Calculated properties

In the lab, GaSe (phase not stated) shows a formation enthalpy of -35 kcal/mol, or -0.759 eV/atom (298 K, combustion calorimetry). With PBEsol+D3(BJ), we obtain for β-gallium selenide (P6₃/mmc, hexagonal) an E_f of -0.52 eV/atom. Calculations on ZrSnS₄ (P2/m, monoclinic) with r2SCAN+D3(BJ) yield a mean spacing of neighbouring layers of 5.894 Å.